With B2GP-PLYP-D3(BJ)//ωB97X-D3(BJ), we obtain for the gas-phase dissociation c-C4HF7 → c-C4F7 + H (parent molecule: heptafluorocyclobutane) (remark: not checked against measurements) a bond dissociation energy at 0 K of 4.15 eV.